{"compound": "Cr2MoSiO6", "space_group": "P1", "method": "r²SCAN+U", "root-mean-square displacement of chromium atoms along a at 298 K [Å]": 0.059, "rms displacement of Cr along the b axis at 298 K [Å]": 0.060, "root mean square atomic displacement (Cr, ∥ c, 298 K) [Å]": 0.060, "root-mean-square displacement of molybdenum atoms along a at 298 K [Å]": 0.052, "rms displacement of Mo along the b axis at 298 K [Å]": 0.052, "root mean square atomic displacement (Mo, ∥ c, 298 K) [Å]": 0.052}
{"compound": "Li4Al3Ge3O12Cl", "space_group": "P-43n", "method": "r2SCAN", "rms vibrational amplitude of lithium along a single axis at T = 0 K [Å]": 0.088, "rms vibrational amplitude of aluminum along a single axis at T = 0 K [Å]": 0.045, "rms vibrational amplitude of germanium along a single axis at T = 0 K [Å]": 0.037, "rms vibrational amplitude of oxygen along a single axis at T = 0 K [Å]": 0.058, "rms vibrational amplitude of chlorine along a single axis at T = 0 K [Å]": 0.068}
{"compound": "Ba3GeO5", "space_group": "I4/mcm", "system": "n-type carriers", "method": "r²SCAN+SOC", "Seebeck coefficient at 900 K and a carrier concentration of 1e+18 cm⁻³ [μV K⁻¹]": -666, "Seebeck coefficient at 900 K and a carrier concentration of 1e+19 cm⁻³ [μV K⁻¹]": -469, "Seebeck coefficient at 900 K and a carrier concentration of 1e+20 cm⁻³ [μV K⁻¹]": -288, "Seebeck coefficient at 900 K and a carrier concentration of 1e+21 cm⁻³ [μV K⁻¹]": -140}
{"compound": "Hg3TeS2", "space_group": "Cc", "method": "r²SCAN+SOC", "remark": "The undoped crystal's own electrons and holes change the coefficient by 10 μV/K or more up to 10¹⁹ per cm³ at 300 K, up to 10²⁰ at 600 K and up to 10²⁰ at 900 K, and the second set's often at heavier doping and lower temperature too. Those values, of which some even have their sign reversed, hang on the gap, and on giving electrons and holes the same relaxation time. r2SCAN usually makes a gap too narrow", "intrinsic carrier concentration at 300 K [cm^-3]": 2.2e+18, "intrinsic carrier concentration at 600 K [cm^-3]": 7.5e+18, "intrinsic carrier concentration at 900 K [cm^-3]": 1.6e+19}